## LiBa2ReN4 (P21/m)
HSE06 hybrid DFT results
calculated band gap: 2.8 eV

## Ba$_{3}$In$_{4}$Bi$_{4}$ (No. 71), (001) slab
r2SCAN+rVV10 results
work function: 3.5 eV